First-principles data

trigonal LaAgSeSO8 (space group P3m1)
functional: HSE
remark: doubtful: the cell and its end members may not have kept one structure
excess enthalpy over a mechanical mixture of P-3m1 LaAgS2O8 and P-3m1 LaAgSe2O8: 7.497 meV atom⁻¹